| Crystal | Symmetry | Case | Theory | Formation energy [eV/atom] |
|---|---|---|---|---|
| KS<sub>6</sub> | C2, No. 5 | - | r²SCAN+rVV10 | -0.3 |
| Bi<sub>4</sub>S<sub>3</sub>F<sub>6</sub> | I-43d, No. 220 | - | r²SCAN | -1.5 |
| LiInO2 | I41/amd | - | HSE06 | -1.8 |
| tetragonal Co4NaSi2 | P4/nmm, tetragonal | - | r²SCAN | -0.2 |
| Mg<sub>2</sub>Be<sub>2</sub>Te<sub>3</sub>Se | C2, No. 5 | - | r²SCAN+rVV10 | -0.8 |
| CaMgBiI | P-3m1 | - | r²SCAN+rVV10 | -1.1 |
| ZrGeTe | P4/nmm, No. 129 | no spin | r²SCAN+rVV10 | -0.9 |
| Ti<sub>2</sub>Ru<sub>4</sub>SnGe | P4/mmm, No. 123 | - | r²SCAN | -0.7 |
| KGa2Mo6N9 | P-6c2 | - | r²SCAN | -0.5 |
| Au<sub>5</sub>Bi<sub>2</sub>Sb<sub>4</sub> | P-3m1, No. 164 | - | LDA | 0.0 |
| Na<sub>3</sub>Li<sub>3</sub>BeS<sub>4</sub> | P6<sub>3</sub>mc, No. 186 | - | HSEsol | -1.3 |
| MgCu<sub>4</sub>P<sub>2</sub> | P4<sub>2</sub>/mnm, No. 136 | - | r²SCAN | -0.3 |